Computed values

PBE run on Cd2AsI, sheet finished: average two-dimensional elastic modulus E2D = 32.16 N/m
PBEsol run on ordered AlTe0.5Se0.5, two-dimensional structure finished: average two-dimensional elastic modulus E2D = 62.40 N/m
PET-OMat-S (machine-learned potential) run on HfSeTe, two-dimensional structure finished: average two-dimensional elastic modulus E2D = 44.03 N/m
PET-MAD-S 1.6 (machine-learned potential) run on In2Te3, sheet finished: average two-dimensional elastic modulus E2D = 56.44 N/m